DFT results

Crystal & Space group & Theory & ΔH$_f$ [eV atom⁻¹] & experiment \\
\hline
In1 Ni1 Pt1 Sb1 & P3m1 & DFT-r2SCAN & -0.41 & - \\
SrPdP & P213 & DFT-r2SCAN & -1.10 & - \\
SbOCl & Pnma & r2SCAN+D4 & -1.29 & SbOCl (monoclinic, P21/c): formation enthalpy = -380 kJ/mol, or -1.31 eV/atom (298 K) \\
beta-lithium antimonide & - & DFT-r2SCAN & -0.73 & - \\
Ca1 Cs2 O7 Ta2 & R-3m & DFT-HSE06 & -2.69 & - \\
Ag1 Cu1 Se4 W1 & I222 & r2SCAN+D4 & -0.32 & - \\
Li2BaGe & Pmmn & r2SCAN+rVV10 & -0.48 & - \\
H6 Na1 Pt1 Sr1 & F-43m & DFT-PBEsol & -0.47 & - \\
sodium yttrium orthosilicate (NaYSiO$_4$) & Pnma & DFT-r2SCAN & -3.22 & - \\
In1 Ni2 Sn3 & Fmm2 & DFT-r2SCAN & -0.08 & - \\
K2SiAs2 & Ibam & DFT-r2SCAN & -0.59 & - \\
Hg1 Zn1 & P4/mmm & DFT-r2SCAN & 0.16 & - \\
Cl4 Mg1 Rb2 & I4/mmm & r2SCAN+rVV10 & -2.31 & - \\
Si1 W2 & I4/mcm & DFT-r2SCAN & -0.14 & - \\
Cd1 Sn5 Te6 & P3m1 & r2SCAN+rVV10 & -0.29 & - \\
Au1 Ba1 Bi1 & P-6m2 & r2SCAN+rVV10 & -0.89 & - \\